{"formula": "H interstitial defect in a low-density amorphous InGaZnO4 network (5.53 g cm⁻³)", "case": "168-atom sample no. 3, Fermi level at the conduction band minimum, against ½H2", "xc": "r2SCAN", "remark": "a learned potential made the glass; the activation energy is too high, to judge by measurements", "E_f + Em (lowest formation energy, long-range migration barrier), q = +1 [eV]": 0.09}